First-principles data

α-Zr (P63/mmc) / DFT (PBEsol) / lowest optical phonon at the zone centre (negative if imaginary): 66.37 cm⁻¹
Cd3HgSe3Te (#156) / DFT (PBEsol) / lowest optical phonon at the zone centre (negative if imaginary): 20.59 cm⁻¹
2H-Ag, -2.4% isotropic strain within the (0001) plane / r2SCAN meta-GGA / lowest optical phonon at the zone centre (negative if imaginary): 61.34 cm⁻¹
GaS, free-standing 2D crystal, isotropic in-plane strain of -3% / DFT (PBEsol) / lowest optical phonon at the zone centre (negative if imaginary): 67.36 cm⁻¹
Mg2PbSnS4 (#65) / PET-OMAD-S (machine-learned potential) / lowest optical phonon at the zone centre (negative if imaginary): 11.48 cm⁻¹
CaAuAs (#194) / DFT (PBEsol) / lowest optical phonon at the zone centre (negative if imaginary): -35.71 cm⁻¹
rhombohedral Sb (R-3m), -2% biaxial strain in the (0001) plane / SevenNet-0 (machine-learned potential) / lowest optical phonon at the zone centre (negative if imaginary): 104.1 cm⁻¹
Al4Te2SeS (#156) / MACE-MPA-0+D3(BJ) (machine-learned potential) / lowest optical phonon at the zone centre (negative if imaginary): 23.07 cm⁻¹
hcp Ru (#194) / GFN1-xTB (tight binding) / lowest optical phonon at the zone centre (negative if imaginary): 157.6 cm⁻¹
ZnCl2 (R-3m) / DFT-LDA / lowest optical phonon at the zone centre (negative if imaginary): 135.2 cm⁻¹
AlSb (F-43m), -1.6% uniaxial strain along [110] / PBE+D3(BJ) / lowest optical phonon at the zone centre (negative if imaginary): 318.3 cm⁻¹
BaZr3O6 (#123) / MACE-MPA-0 (machine-learned potential) / lowest optical phonon at the zone centre (negative if imaginary): -205.3 cm⁻¹
wurtzite AlN (#186), +2.4% isotropic strain within the (0001) plane / r2SCAN meta-GGA / lowest optical phonon at the zone centre (negative if imaginary): 257.2 cm⁻¹ / mean electronic relative permittivity: 4.262 [experiment: unstrained AlN (P63mc): electronic permittivity = 4.6]
Ru4N (#221), in the Fe4N lattice / DFT (PBEsol) / lowest optical phonon at the zone centre (negative if imaginary): -160.8 cm⁻¹
CeRhCd2In3 (#115) / PET-OMat-S (machine-learned potential) / lowest optical phonon at the zone centre (negative if imaginary): 58.80 cm⁻¹
MoSe2, free-standing 2D crystal, uniaxially strained in-plane by -2.4%, normal to a shortest lattice vector / Stillinger-Weber (force field) / lowest optical phonon at the zone centre (negative if imaginary): 166.4 cm⁻¹
Lu2TaNbO8 (#3) / MACE-MPA-0+D3(BJ) (machine-learned potential) / lowest optical phonon at the zone centre (negative if imaginary): 102.7 cm⁻¹
InAl5N6 (#156), at a pressure of 10 GPa / DFT (PBEsol) / lowest optical phonon at the zone centre (negative if imaginary): 72.72 cm⁻¹ / mean electronic relative permittivity: 4.997 / long-wavelength refractive index (mean over directions): 2.235
C, free-standing 2D crystal / DFT (PBE) / lowest optical phonon at the zone centre (negative if imaginary): 866.0 cm⁻¹
SnO, free-standing 2D crystal / DFT (PBE) / lowest optical phonon at the zone centre (negative if imaginary): 103.9 cm⁻¹
NaTiNBr (#160) / PET-OMat-S (machine-learned potential) / lowest optical phonon at the zone centre (negative if imaginary): 82.11 cm⁻¹
3C-SiC (#216), +1% isotropic strain within the (111) plane / PET-OMat-S (machine-learned potential) / lowest optical phonon at the zone centre (negative if imaginary): 756.5 cm⁻¹
TiCo2NiSi2 (Pmc21) / PET-OMat-S (machine-learned potential) / lowest optical phonon at the zone centre (negative if imaginary): 91.97 cm⁻¹
α-CaF2, uniaxial strain ε = +1% along [001] / DFT (PBEsol) / lowest optical phonon at the zone centre (negative if imaginary): 250.2 cm⁻¹ / mean electronic relative permittivity: 2.310 [experiment: unstrained CaF2 (Fm-3m): electronic permittivity = 2.05]
2H-WSe2, -4.5% strain along [0001], no Poisson relaxation / PBE+D3(BJ) / lowest optical phonon at the zone centre (negative if imaginary): 36.39 cm⁻¹ / mean electronic relative permittivity: 14.28 / long-wavelength refractive index (mean over directions): 3.780 [experiment: unstrained WSe2 (P63/mmc): refractive index = 4.5]
Cd2Zn2S3Se (#156), -1.5% isotropic strain within the (0001) plane / Stillinger-Weber (force field) / lowest optical phonon at the zone centre (negative if imaginary): 57.26 cm⁻¹
W2MoSe9 (#65) / PET-OMAD-S (machine-learned potential) / lowest optical phonon at the zone centre (negative if imaginary): -103.1 cm⁻¹
Ca2SeTe (R3m) / DFT (PBEsol) / lowest optical phonon at the zone centre (negative if imaginary): 26.56 cm⁻¹
wurtzite InN (#186) / DFT (PBE) / lowest optical phonon at the zone centre (negative if imaginary): 83.10 cm⁻¹
L12 Cu3Ag (Pm-3m) / r2SCAN meta-GGA / lowest optical phonon at the zone centre (negative if imaginary): 134.4 cm⁻¹
Ta2MoHg (#225), at a pressure of 8 GPa / DFT (PBEsol) / lowest optical phonon at the zone centre (negative if imaginary): 127.1 cm⁻¹
TaN (#194), in the HfN lattice / PET-OMat-S (machine-learned potential) / lowest optical phonon at the zone centre (negative if imaginary): 76.95 cm⁻¹